Relaxed structures from a DFT study of interstitial Cr in Ta2O5 (C2/c)

They can include metastable forms and reference structures, such as a clean host or a free molecule. Learned potentials proposed many of the starting structures, and made any amorphous part.

A periodic cell (CrO50Ta20, charge +6), relaxed in HSE06 with forces of up to 0.19 eV/Å left:
71
Lattice="6.4114 -7.3006 0.0282 -7.7548 -2.4335 5.341 -5.068 -7.3006 -5.3974" pbc="T T T"
Ta -0.639 -13.303 -4.141
O -5.332 -6.765 -4.053
Ta -3.569 -6.093 -3.986
Ta -3.774 -10.878 -3.896
O -1.746 -14.898 -3.433
O -1.798 -10.093 -3.321
O 2.347 -11.902 -2.806
O -4.33 -9.41 -2.825
O -0.62 -7.431 -2.737
O -0.774 -12.433 -2.553
O -7.222 -10.019 -2.498
O -3.294 -11.825 -2.031
O 3.027 -9.295 -2.013
O -3.172 -6.981 -2.018
Ta -7.915 -8.338 -1.749
O 0.325 -5.5 -1.555
Ta -4.298 -13.419 -1.373
O -6.061 -12.698 -1.412
Ta -1.465 -10.96 -1.411
O 0.311 -10.266 -1.412
O -6.13 -7.806 -1.361
Ta 2.069 -10.91 -1.258
Ta -1.596 -6.031 -1.297
Ta -4.354 -8.488 -1.216
Ta 2.158 -5.938 -0.984
O -8.81 -11.777 -0.766
O -2.45 -14.246 -0.712
O -2.482 -9.424 -0.677
O 3.906 -6.883 -0.668
O -2.467 -4.492 -0.636
O -4.908 -14.869 -0.164
O 1.424 -7.587 -0.203
O -4.979 -5.142 -0.167
O -4.979 -9.993 -0.142
O 1.503 -2.626 -0.068
O -7.885 -14.245 0.119
O -1.337 -11.905 0.184
O -1.435 -7.047 0.176
O -1.515 -2.09 0.168
O -7.649 -9.223 0.338
O -3.97 -12.53 0.633
O -10.218 -10.042 0.594
O -3.968 -7.622 0.647
O -3.99 -2.783 0.634
O 2.389 -5.159 0.708
Ta -8.64 -11.238 1.062
Ta -2.174 -8.581 1.229
Ta -8.605 -5.94 1.19
O -6.79 -11.6 1.296
O -0.404 -9.294 1.287
Ta 1.317 -8.573 1.35
O -0.403 -4.336 1.28
Ta -2.157 -3.562 1.271
Ta -4.955 -11.059 1.365
O -6.849 -6.991 1.41
Ta -4.903 -6.019 1.428
Cr -7.377 -8.666 1.834
O -9.247 -7.722 1.928
O -3.288 -10.036 2.013
O -3.183 -5.211 1.985
O -5.897 -9.239 2.31
O 0.781 -7.058 2.469
O -5.731 -4.642 2.532
O -2.117 -7.611 2.812
O -8.645 -5.105 2.8
O -4.647 -6.986 3.336
O -4.636 -2.077 3.303
Ta -2.721 -6.127 3.842
Ta -2.851 -10.905 3.95
O -1.064 -10.235 4.003
Ta -5.716 -3.6 4.051

A periodic cell (CrO50Ta20, charge +5, net moment 1 μB), relaxed in HSE06 with forces of up to 0.21 eV/Å left:
71
Lattice="6.4114 -7.3006 0.0282 -7.7548 -2.4335 5.341 -5.068 -7.3006 -5.3974" pbc="T T T"
Ta -0.831 -13.505 -4.052
O -5.385 -6.759 -4.054
Ta -3.574 -10.892 -4.004
Ta -3.556 -6.351 -3.854
O -1.748 -10.077 -3.372
O -1.782 -14.962 -3.336
O 2.013 -11.729 -3.055
O -4.237 -9.414 -2.896
O -0.784 -12.431 -2.566
O -7.18 -10.025 -2.61
O -0.798 -7.546 -2.598
O -3.28 -11.818 -2.081
O 3.141 -9.362 -1.983
O -3.323 -6.908 -2.011
Ta -7.826 -8.591 -1.464
Ta -1.381 -6.021 -1.455
Ta -4.131 -13.355 -1.387
Ta -1.416 -10.925 -1.435
O -6.082 -7.844 -1.373
O 0.366 -10.264 -1.317
Ta -4.314 -8.559 -1.265
O 0.375 -5.346 -1.321
Ta 2.159 -10.846 -1.159
Ta 2.141 -6.054 -1.19
O -6.069 -12.822 -1.149
O -2.552 -14.311 -0.703
O -8.823 -11.86 -0.741
O -2.449 -9.38 -0.707
O 4.044 -6.873 -0.66
O -2.437 -4.488 -0.726
O -4.946 -5.167 -0.265
O -4.963 -10.029 -0.184
O 1.485 -2.721 -0.205
O 1.525 -7.537 -0.095
O -5.071 -14.797 -0.006
O -1.64 -11.933 0.095
O -7.821 -9.525 0.113
O -1.436 -6.991 0.112
O -1.404 -2.095 0.129
O -7.606 -14.117 0.274
O -10.335 -10.131 0.591
O -3.957 -7.646 0.644
O -3.954 -2.776 0.606
Cr -6.124 -13.533 0.69
O -4.228 -12.58 0.679
O 2.597 -5.156 0.665
Ta -8.486 -10.982 1.221
Ta -2.078 -8.463 1.18
Ta -8.569 -6.11 1.234
Ta -1.987 -3.594 1.164
O -6.671 -11.809 1.336
O -0.34 -9.249 1.275
O -6.809 -6.804 1.253
Ta -5.047 -6.13 1.282
Ta 1.397 -8.563 1.439
O -0.276 -4.348 1.352
Ta -4.881 -10.787 1.485
O -3.051 -5.194 1.933
O -3.123 -10.056 1.977
O -9.616 -7.648 1.977
O -5.575 -4.631 2.43
O -5.695 -9.425 2.536
O 0.731 -7.051 2.518
O -2.084 -7.588 2.815
O -8.561 -5.11 2.756
O -4.572 -6.942 3.324
O -4.615 -2.11 3.304
Ta -2.862 -5.997 3.624
Ta -2.713 -10.874 3.913
O -0.943 -10.249 3.989
Ta -5.598 -3.693 3.998

A periodic cell (CrO50Ta20, charge +4, net moment 2 μB), relaxed in HSE06 with forces of up to 0.14 eV/Å left:
71
Lattice="6.4114 -7.3006 0.0282 -7.7548 -2.4335 5.341 -5.068 -7.3006 -5.3974" pbc="T T T"
Ta -0.805 -13.449 -4.077
O -5.384 -6.772 -4.061
Ta -3.595 -10.9 -4
Ta -3.574 -6.3 -3.848
O -1.774 -14.943 -3.361
O -1.752 -10.066 -3.376
O 2.031 -11.804 -2.961
O -4.244 -9.424 -2.878
O -0.785 -12.424 -2.562
O -7.181 -10.015 -2.613
O -0.781 -7.549 -2.597
O -3.283 -11.818 -2.078
O 3.139 -9.362 -1.978
O -3.303 -6.922 -2.013
Ta -7.824 -8.568 -1.483
Ta -1.377 -6.027 -1.457
Ta -4.134 -13.37 -1.406
Ta -1.411 -10.913 -1.439
O -6.075 -7.833 -1.373
O 0.363 -10.259 -1.315
Ta -4.308 -8.547 -1.261
O 0.373 -5.343 -1.321
O -6.077 -12.816 -1.194
Ta 2.152 -10.908 -1.245
Ta 2.133 -6.066 -1.192
O -2.536 -14.296 -0.712
O -8.837 -11.85 -0.739
O -2.447 -9.375 -0.705
O 4.021 -6.891 -0.668
O -2.438 -4.504 -0.727
O -4.958 -10.022 -0.18
O -4.942 -5.156 -0.228
O 1.478 -2.702 -0.185
O 1.508 -7.552 -0.113
O -5.046 -14.787 -0.022
O -1.615 -11.921 0.093
O -7.828 -9.51 0.094
O -1.429 -6.996 0.113
O -1.408 -2.121 0.131
O -7.659 -14.187 0.216
Cr -6.107 -13.484 0.644
O -10.337 -10.104 0.604
O -3.952 -7.642 0.649
O -3.939 -2.789 0.612
O -4.191 -12.57 0.696
O 2.562 -5.159 0.664
Ta -8.498 -10.969 1.209
Ta -2.064 -8.469 1.185
Ta -8.567 -6.099 1.23
Ta -2.033 -3.62 1.18
O -6.673 -11.785 1.317
O -0.325 -9.243 1.284
O -6.8 -6.787 1.261
Ta -5.032 -6.122 1.313
O -0.294 -4.343 1.347
Ta 1.44 -8.591 1.412
Ta -4.869 -10.792 1.483
O -3.117 -10.057 1.977
O -9.58 -7.65 1.977
O -3.069 -5.206 1.965
O -5.695 -9.427 2.531
O 0.753 -7.057 2.504
O -5.589 -4.625 2.459
O -2.094 -7.591 2.81
O -8.559 -5.109 2.757
O -4.592 -6.954 3.33
O -4.612 -2.102 3.309
Ta -2.873 -6.035 3.697
Ta -2.732 -10.894 3.932
O -0.96 -10.246 3.996
Ta -5.61 -3.669 4.015

A periodic cell (CrO50Ta20, charge +3, net moment 3 μB), relaxed in HSE06 with forces of up to 0.21 eV/Å left:
71
Lattice="6.4114 -7.3006 0.0282 -7.7548 -2.4335 5.341 -5.068 -7.3006 -5.3974" pbc="T T T"
Ta -0.778 -13.418 -4.107
Ta -3.604 -10.909 -3.996
O -5.387 -6.774 -4.047
Ta -3.578 -6.256 -3.912
O -1.776 -14.933 -3.379
O -1.761 -10.066 -3.381
O 2.075 -11.819 -2.93
O -4.255 -9.436 -2.87
O -0.782 -12.42 -2.569
O -7.18 -10.014 -2.613
O -0.782 -7.546 -2.599
O -3.28 -11.827 -2.069
O 3.131 -9.36 -1.98
O -3.288 -6.928 -2.03
Ta -7.817 -8.553 -1.497
Ta -1.398 -6.042 -1.459
Ta -4.142 -13.395 -1.4
Ta -1.419 -10.922 -1.445
O -6.068 -7.827 -1.376
O 0.359 -10.27 -1.32
Ta -4.294 -8.516 -1.279
O 0.357 -5.348 -1.326
O -6.059 -12.808 -1.206
Ta 2.149 -10.911 -1.241
Ta 2.114 -6.054 -1.192
O -8.845 -11.832 -0.75
O -2.501 -14.279 -0.72
O -2.447 -9.376 -0.715
O 4 -6.915 -0.67
O -2.445 -4.515 -0.719
O -4.948 -10.002 -0.177
O -4.935 -5.157 -0.218
O 1.476 -2.705 -0.178
O -4.994 -14.857 -0.083
O 1.494 -7.566 -0.133
O -1.6 -11.912 0.099
O -7.847 -9.487 0.083
O -1.431 -7.01 0.104
O -1.427 -2.158 0.131
O -7.74 -14.234 0.162
O -10.345 -10.112 0.603
O -3.942 -7.641 0.646
O -3.939 -2.796 0.621
Cr -6.028 -13.418 0.686
O -4.173 -12.562 0.7
O 2.521 -5.176 0.67
Ta -8.509 -10.962 1.2
Ta -2.062 -8.49 1.194
Ta -8.542 -6.103 1.231
Ta -2.057 -3.67 1.212
O -6.703 -11.698 1.336
O -0.316 -9.238 1.294
O -6.774 -6.77 1.282
Ta -4.99 -6.109 1.337
Ta 1.456 -8.581 1.404
O -0.302 -4.355 1.357
Ta -4.888 -10.778 1.476
O -3.115 -10.055 1.98
O -9.563 -7.649 1.962
O -3.096 -5.215 1.981
O -5.682 -9.4 2.524
O 0.756 -7.05 2.488
O -5.606 -4.613 2.465
O -2.097 -7.573 2.787
O -8.561 -5.114 2.758
O -4.598 -6.957 3.34
O -4.616 -2.094 3.308
Ta -2.854 -6.085 3.816
Ta -2.751 -10.92 3.952
O -0.975 -10.259 4.008
Ta -5.616 -3.66 4.019

A periodic cell (CrO50Ta20, charge +2, net moment 2 μB), relaxed in HSE06 with forces of up to 0.26 eV/Å left:
71
Lattice="6.4114 -7.3006 0.0282 -7.7548 -2.4335 5.341 -5.068 -7.3006 -5.3974" pbc="T T T"
Ta -0.786 -13.417 -4.09
Ta -3.63 -10.935 -3.963
O -5.397 -6.781 -4.033
Ta -3.597 -6.225 -3.9
O -1.782 -14.944 -3.366
O -1.776 -10.073 -3.365
O 2.06 -11.809 -2.943
O -4.276 -9.451 -2.845
O -7.2 -10.019 -2.601
O -0.787 -7.555 -2.577
O -0.789 -12.438 -2.544
O -3.284 -11.824 -2.044
O 3.116 -9.373 -1.971
O -3.297 -6.94 -2.018
Ta -7.842 -8.547 -1.471
Ta -1.448 -10.934 -1.434
O -6.08 -7.841 -1.362
Ta -1.415 -6.052 -1.44
Ta -4.195 -13.4 -1.321
O -6.087 -12.749 -1.324
O 0.338 -10.274 -1.32
Ta -4.305 -8.52 -1.262
O 0.343 -5.361 -1.315
Ta 2.121 -10.927 -1.243
Ta 2.115 -6.045 -1.193
O -2.465 -14.278 -0.7
O -8.868 -11.837 -0.73
O -2.459 -9.38 -0.698
O 3.981 -6.925 -0.658
O -2.466 -4.525 -0.717
O -4.956 -10.009 -0.156
O -4.954 -5.165 -0.209
O -4.971 -14.923 -0.128
O 1.475 -7.56 -0.112
O 1.464 -2.708 -0.14
O -1.584 -11.906 0.125
O -7.856 -9.494 0.101
O -1.452 -7.016 0.121
O -1.455 -2.166 0.14
O -7.765 -14.26 0.182
Cr -6.003 -13.423 0.583
O -10.355 -10.117 0.638
O -3.966 -2.798 0.63
O -4.131 -12.557 0.714
O -3.96 -7.646 0.659
O 2.503 -5.186 0.691
Ta -8.528 -10.971 1.22
Ta -2.084 -8.504 1.222
Ta -8.536 -6.107 1.241
Ta -2.101 -3.675 1.232
O -6.72 -11.714 1.318
O -0.338 -9.239 1.315
O -6.775 -6.777 1.31
Ta 1.434 -8.554 1.43
Ta -4.984 -6.104 1.365
O -0.332 -4.354 1.352
Ta -4.915 -10.815 1.485
O -3.135 -10.061 1.996
O -9.569 -7.65 1.972
O -3.143 -5.219 1.972
O -5.692 -9.428 2.546
O 0.75 -7.072 2.533
O -5.635 -4.612 2.494
O -2.127 -7.577 2.805
O -8.565 -5.122 2.778
O -4.63 -6.962 3.34
O -4.626 -2.11 3.338
Ta -2.837 -6.072 3.865
Ta -2.774 -10.934 3.963
O -0.998 -10.266 4.03
Ta -5.638 -3.663 4.052

A periodic cell (CrO50Ta20), relaxed in HSE06:
71
Lattice="6.4114 -7.3006 0.0282 -7.7548 -2.4335 5.341 -5.068 -7.3006 -5.3974" pbc="T T T"
Ta -0.793 -13.403 -4.11
Ta -3.623 -10.954 -3.972
O -5.416 -6.78 -4.037
Ta -3.661 -6.058 -3.936
O -1.775 -14.939 -3.37
O -1.809 -10.072 -3.364
O 2.098 -11.803 -2.849
O -4.293 -9.475 -2.84
O -7.191 -10.005 -2.609
O -0.8 -7.56 -2.559
O -0.781 -12.432 -2.549
O -3.27 -11.805 -2.034
O 3.125 -9.388 -1.973
O -3.31 -6.957 -2.025
Ta -7.836 -8.53 -1.478
O -6.065 -12.646 -1.384
Ta -1.458 -10.945 -1.432
O -6.069 -7.844 -1.354
Ta -1.46 -6.086 -1.422
Ta -4.209 -13.378 -1.282
O 0.325 -10.246 -1.321
Ta -4.295 -8.541 -1.261
Ta 2.111 -6.086 -1.279
O 0.322 -5.404 -1.334
Ta 2.098 -10.888 -1.184
O -2.431 -14.274 -0.713
O -8.894 -11.835 -0.741
O -2.452 -9.393 -0.687
O 3.979 -6.929 -0.663
O -2.467 -4.526 -0.699
O -4.982 -14.935 -0.256
O -4.937 -10.056 -0.162
O -4.948 -5.147 -0.164
O 1.482 -7.567 -0.12
O 1.447 -2.698 -0.133
O -1.508 -11.919 0.126
O -7.876 -9.467 0.093
O -1.479 -7.043 0.131
O -1.47 -2.166 0.11
O -7.743 -14.275 0.201
Cr -5.885 -13.322 0.6
O -10.395 -10.074 0.612
O -3.95 -12.65 0.718
O -3.957 -7.658 0.673
O 2.493 -5.187 0.684
O -3.967 -2.78 0.657
Ta -8.625 -10.925 1.212
Ta -2.103 -3.669 1.227
O -6.873 -11.713 1.256
O -0.352 -9.222 1.332
Ta -2.137 -8.548 1.273
O -6.712 -6.805 1.324
Ta -8.486 -6.132 1.25
O -0.335 -4.352 1.333
Ta -5.008 -11.036 1.405
Ta -4.939 -6.097 1.412
Ta 1.41 -8.5 1.454
O -3.136 -10.092 1.994
O -9.553 -7.648 1.959
O -3.119 -5.208 1.993
O -5.687 -9.516 2.545
O 0.76 -7.032 2.515
O -5.628 -4.608 2.52
O -2.126 -7.565 2.826
O -8.525 -5.142 2.784
O -4.628 -2.098 3.334
O -4.614 -6.973 3.355
Ta -2.794 -10.927 3.92
Ta -2.769 -6.052 3.939
O -1.017 -10.258 4.01
Ta -5.648 -3.634 4.075

A periodic cell (CrO50Ta20), relaxed in HSE06 with forces of up to 0.12 eV/Å left:
71
Lattice="6.4114 -7.3006 0.0282 -7.7548 -2.4335 5.341 -5.068 -7.3006 -5.3974" pbc="T T T"
Ta -0.792 -13.406 -4.11
Ta -3.625 -10.952 -3.972
O -5.418 -6.792 -4.039
Ta -3.648 -6.118 -3.912
O -1.772 -14.939 -3.371
O -1.81 -10.074 -3.368
O 2.102 -11.822 -2.868
O -4.291 -9.472 -2.842
O -0.78 -12.43 -2.555
O -7.19 -10.012 -2.611
O -0.796 -7.561 -2.561
O -3.273 -11.81 -2.029
O 3.135 -9.372 -1.967
O -3.3 -6.968 -2.011
Ta -7.832 -8.537 -1.478
Ta -1.458 -10.944 -1.432
O -6.068 -7.844 -1.358
Ta -1.455 -6.079 -1.421
Ta -4.197 -13.388 -1.283
O -6.071 -12.685 -1.35
O 0.323 -10.246 -1.328
Ta -4.296 -8.544 -1.258
Ta 2.106 -6.073 -1.261
O 0.321 -5.392 -1.33
Ta 2.1 -10.882 -1.2
O -2.429 -14.28 -0.715
O -8.896 -11.834 -0.745
O -2.449 -9.392 -0.689
O 3.98 -6.924 -0.663
O -2.463 -4.523 -0.706
O -4.981 -14.912 -0.213
O -4.935 -10.046 -0.163
O -4.953 -5.144 -0.179
O 1.482 -7.563 -0.116
O 1.445 -2.701 -0.135
O -1.517 -11.922 0.122
O -7.87 -9.473 0.091
O -1.468 -7.038 0.13
O -1.463 -2.164 0.113
O -7.746 -14.27 0.188
Cr -5.919 -13.333 0.62
O -10.381 -10.098 0.608
O -3.964 -2.782 0.645
O -3.978 -12.642 0.72
O -3.955 -7.654 0.672
O 2.495 -5.183 0.694
Ta -8.616 -10.934 1.214
Ta -2.102 -3.669 1.22
O -6.852 -11.706 1.274
O -0.348 -9.225 1.329
Ta -2.128 -8.542 1.265
O -6.727 -6.801 1.317
Ta -8.504 -6.133 1.25
O -0.335 -4.355 1.341
Ta -4.991 -10.981 1.43
Ta -4.954 -6.095 1.394
Ta 1.412 -8.509 1.453
O -3.125 -10.076 2.002
O -9.552 -7.657 1.958
O -3.13 -5.206 1.979
O 0.765 -7.039 2.516
O -5.633 -4.607 2.511
O -5.693 -9.488 2.554
O -2.126 -7.564 2.818
O -8.53 -5.136 2.78
O -4.626 -6.966 3.345
O -4.627 -2.101 3.334
Ta -2.788 -10.922 3.925
Ta -2.8 -6.051 3.91
O -1.012 -10.252 4.013
Ta -5.647 -3.638 4.069

A periodic cell (CrO50Ta20, charge +6), relaxed in DD-RSH-CAM with forces of up to 0.13 eV/Å left:
71
Lattice="6.4114 -7.3006 0.0282 -7.7548 -2.4335 5.341 -5.068 -7.3006 -5.3974" pbc="T T T"
Ta -0.637 -13.3 -4.154
O -5.327 -6.735 -4.057
Ta -3.561 -6.094 -3.978
Ta -3.767 -10.868 -3.886
O -1.737 -14.891 -3.422
O -1.789 -10.078 -3.311
O 2.362 -11.918 -2.786
O -4.31 -9.414 -2.81
O -0.616 -7.41 -2.751
O -0.792 -12.424 -2.58
O -7.241 -10.006 -2.524
O -3.295 -11.833 -2.041
O 3.02 -9.303 -2.028
O -3.163 -6.991 -2.024
Ta -7.914 -8.336 -1.756
O 0.324 -5.522 -1.546
Ta -4.289 -13.429 -1.37
O -6.056 -12.736 -1.415
Ta -1.47 -10.971 -1.418
O 0.312 -10.304 -1.407
O -6.129 -7.833 -1.369
Ta 2.072 -10.919 -1.251
Ta -1.6 -6.038 -1.301
Ta -4.358 -8.499 -1.206
Ta 2.157 -5.939 -0.979
O -2.45 -14.253 -0.712
O -8.801 -11.78 -0.748
O -2.482 -9.437 -0.666
O 3.9 -6.888 -0.662
O -2.468 -4.509 -0.628
O 1.435 -7.572 -0.177
O -4.886 -14.86 -0.14
O -4.971 -9.988 -0.131
O -4.969 -5.134 -0.142
O 1.523 -2.611 -0.046
O -7.897 -14.256 0.102
O -1.539 -2.1 0.14
O -1.352 -11.926 0.16
O -1.448 -7.06 0.159
O -7.636 -9.201 0.355
O -3.97 -12.522 0.623
O -10.207 -10.037 0.59
O -3.969 -7.615 0.636
O -3.995 -2.776 0.623
O 2.382 -5.146 0.693
Ta -8.64 -11.233 1.067
Ta -2.185 -8.577 1.221
Ta -8.605 -5.948 1.185
O -6.79 -11.573 1.288
O -0.41 -9.269 1.286
O -0.401 -4.295 1.283
Ta -2.164 -3.556 1.256
Ta -4.957 -11.065 1.361
Ta 1.312 -8.575 1.357
O -6.859 -6.98 1.433
Ta -4.9 -6.015 1.443
Cr -7.368 -8.659 1.831
O -9.245 -7.713 1.937
O -3.303 -10.029 2.017
O -3.186 -5.207 1.995
O -5.912 -9.227 2.301
O 0.797 -7.074 2.486
O -5.716 -4.65 2.553
O -2.135 -7.603 2.794
O -8.663 -5.087 2.773
O -4.645 -6.995 3.333
O -4.635 -2.083 3.296
Ta -2.723 -6.13 3.837
Ta -2.86 -10.903 3.936
O -1.064 -10.267 4.003
Ta -5.711 -3.603 4.062

A periodic cell (CrO50Ta20, charge +5, net moment 1 μB), relaxed in DD-RSH-CAM with forces of up to 0.12 eV/Å left:
71
Lattice="6.4114 -7.3006 0.0282 -7.7548 -2.4335 5.341 -5.068 -7.3006 -5.3974" pbc="T T T"
Ta -0.805 -13.45 -4.086
Ta -3.544 -10.879 -4.004
O -5.371 -6.721 -4.043
Ta -3.534 -6.362 -3.902
O -1.738 -10.06 -3.373
O -1.776 -14.912 -3.33
O 2.001 -11.773 -2.979
O -4.223 -9.429 -2.881
O -0.819 -7.518 -2.651
O -0.758 -12.4 -2.588
O -7.175 -10.004 -2.62
O -3.256 -11.824 -2.083
O 3.129 -9.399 -1.99
O -3.316 -6.926 -2.046
Ta -7.816 -8.573 -1.495
Ta -1.408 -6.032 -1.461
Ta -4.121 -13.339 -1.37
Ta -1.408 -10.927 -1.445
O -6.069 -7.864 -1.371
O 0.377 -10.294 -1.315
Ta -4.306 -8.554 -1.269
O 0.354 -5.396 -1.332
O -6.079 -12.843 -1.189
Ta 2.123 -6.072 -1.182
Ta 2.172 -10.793 -1.025
O -2.554 -14.301 -0.698
O -8.839 -11.858 -0.75
O -2.442 -9.393 -0.708
O 4.031 -6.906 -0.657
O -2.447 -4.498 -0.687
O -4.936 -10.015 -0.162
O -4.935 -5.159 -0.229
O 1.5 -2.718 -0.196
O 1.528 -7.544 -0.083
O -5.052 -14.775 0.006
O -1.643 -11.934 0.082
O -7.842 -9.517 0.076
O -1.462 -7.013 0.082
O -1.434 -2.142 0.118
O -7.66 -14.179 0.2
Cr -6.135 -13.47 0.609
O -10.331 -10.139 0.562
O -3.954 -7.646 0.629
O -4.219 -12.571 0.689
O 2.582 -5.157 0.65
O -3.96 -2.754 0.664
Ta -8.474 -10.973 1.187
Ta -2.082 -8.477 1.168
Ta -8.568 -6.092 1.225
Ta -1.958 -3.635 1.201
O -6.668 -11.783 1.291
O -0.33 -9.208 1.287
O -6.814 -6.779 1.253
Ta -5.045 -6.141 1.294
O -0.246 -4.334 1.369
Ta -4.867 -10.785 1.489
Ta 1.393 -8.505 1.486
O -3.12 -10.063 1.994
O -9.668 -7.613 1.993
O -3.045 -5.194 1.97
O -5.567 -4.646 2.439
O 0.723 -7.025 2.534
O -5.685 -9.454 2.559
O -8.576 -5.108 2.743
O -2.109 -7.59 2.779
O -4.595 -6.967 3.31
O -4.615 -2.103 3.303
Ta -2.884 -6.053 3.667
Ta -2.715 -10.896 3.93
O -0.947 -10.295 4.005
Ta -5.586 -3.705 3.99

A periodic cell (CrO50Ta20, charge +4, net moment 2 μB), relaxed in DD-RSH-CAM with forces of up to 0.27 eV/Å left:
71
Lattice="6.4114 -7.3006 0.0282 -7.7548 -2.4335 5.341 -5.068 -7.3006 -5.3974" pbc="T T T"
Ta -0.8 -13.441 -4.082
O -5.381 -6.745 -4.054
Ta -3.593 -10.895 -3.993
Ta -3.57 -6.294 -3.846
O -1.772 -14.929 -3.354
O -1.753 -10.058 -3.369
O 2.036 -11.796 -2.963
O -4.229 -9.435 -2.857
O -0.798 -12.415 -2.576
O -7.198 -10.002 -2.636
O -0.793 -7.542 -2.62
O -3.283 -11.831 -2.087
O 3.136 -9.369 -1.983
O -3.306 -6.927 -2.025
Ta -7.826 -8.573 -1.493
Ta -1.379 -6.035 -1.465
Ta -4.135 -13.375 -1.4
Ta -1.415 -10.918 -1.445
O -6.076 -7.866 -1.371
O 0.361 -10.294 -1.314
Ta -4.307 -8.552 -1.253
O 0.373 -5.377 -1.32
O -6.076 -12.837 -1.181
Ta 2.153 -10.916 -1.244
Ta 2.137 -6.069 -1.184
O -2.544 -14.303 -0.706
O -8.841 -11.857 -0.735
O -2.448 -9.385 -0.696
O 4.023 -6.896 -0.659
O -2.44 -4.513 -0.726
O -4.945 -10.01 -0.159
O -4.924 -5.147 -0.207
O 1.493 -2.692 -0.166
O 1.525 -7.54 -0.094
O -5.048 -14.772 -0.001
O -1.638 -11.933 0.074
O -7.842 -9.523 0.074
O -1.447 -7.009 0.091
O -1.426 -2.132 0.11
O -7.647 -14.179 0.219
Cr -6.101 -13.474 0.645
O -10.337 -10.095 0.597
O -3.952 -7.633 0.641
O -3.941 -2.78 0.6
O -4.204 -12.565 0.696
O 2.57 -5.15 0.656
Ta -8.501 -10.967 1.199
Ta -2.067 -8.468 1.179
Ta -8.566 -6.099 1.224
Ta -2.038 -3.619 1.173
O -6.673 -11.78 1.304
O -0.322 -9.208 1.282
O -6.796 -6.755 1.262
Ta -5.024 -6.117 1.322
O -0.293 -4.309 1.34
Ta 1.444 -8.586 1.417
Ta -4.87 -10.791 1.49
O -3.124 -10.049 1.985
O -9.581 -7.644 1.984
O -3.062 -5.199 1.983
O 0.765 -7.064 2.521
O -5.573 -4.635 2.479
O -5.68 -9.437 2.55
O -8.577 -5.101 2.736
O -2.105 -7.579 2.789
O -4.585 -6.961 3.333
O -4.612 -2.109 3.3
Ta -2.871 -6.045 3.701
Ta -2.736 -10.899 3.925
O -0.962 -10.281 3.992
Ta -5.608 -3.672 4.021

A periodic cell (CrO50Ta20, charge +3, net moment 3 μB), relaxed in DD-RSH-CAM with forces of up to 0.11 eV/Å left:
71
Lattice="6.4114 -7.3006 0.0282 -7.7548 -2.4335 5.341 -5.068 -7.3006 -5.3974" pbc="T T T"
Ta -0.776 -13.412 -4.114
Ta -3.6 -10.904 -3.987
O -5.383 -6.746 -4.044
Ta -3.568 -6.256 -3.908
O -1.773 -14.922 -3.372
O -1.76 -10.059 -3.374
O 2.083 -11.814 -2.925
O -4.239 -9.446 -2.85
O -0.794 -12.41 -2.587
O -7.198 -10.001 -2.635
O -0.794 -7.538 -2.621
O -3.283 -11.84 -2.076
O 3.128 -9.366 -1.984
O -3.291 -6.932 -2.039
Ta -1.423 -10.926 -1.452
Ta -7.822 -8.558 -1.507
Ta -1.401 -6.047 -1.469
Ta -4.143 -13.4 -1.393
O -6.069 -7.859 -1.377
O 0.358 -10.303 -1.32
Ta -4.291 -8.52 -1.27
O 0.357 -5.38 -1.325
O -6.062 -12.833 -1.195
Ta 2.152 -10.917 -1.238
Ta 2.119 -6.057 -1.18
O -2.511 -14.285 -0.716
O -8.845 -11.842 -0.744
O -2.446 -9.386 -0.706
O 4.004 -6.921 -0.661
O -2.446 -4.522 -0.719
O -4.936 -9.987 -0.158
O -4.919 -5.146 -0.195
O 1.491 -2.697 -0.158
O -4.989 -14.841 -0.052
O 1.51 -7.555 -0.114
O -1.619 -11.924 0.078
O -7.861 -9.5 0.062
O -1.447 -7.021 0.083
O -1.443 -2.168 0.11
O -7.737 -14.231 0.158
O -10.344 -10.105 0.597
O -3.944 -7.632 0.638
O -3.943 -2.785 0.611
Cr -6.029 -13.412 0.693
O -4.189 -12.553 0.699
O 2.524 -5.169 0.663
Ta -8.509 -10.961 1.193
Ta -2.065 -8.484 1.185
Ta -8.543 -6.101 1.224
Ta -2.064 -3.669 1.203
O -6.701 -11.695 1.326
O -0.314 -9.204 1.292
O -6.772 -6.739 1.281
Ta -4.982 -6.103 1.346
O -0.304 -4.32 1.349
Ta 1.461 -8.577 1.412
Ta -4.883 -10.771 1.482
O -3.12 -10.047 1.986
O -9.56 -7.643 1.971
O -3.09 -5.207 1.99
O -5.668 -9.411 2.545
O 0.768 -7.058 2.506
O -5.59 -4.625 2.487
O -8.578 -5.105 2.736
O -2.108 -7.562 2.765
O -4.592 -6.965 3.342
O -4.617 -2.103 3.3
Ta -2.857 -6.094 3.809
Ta -2.754 -10.924 3.944
O -0.975 -10.294 4.006
Ta -5.611 -3.665 4.027
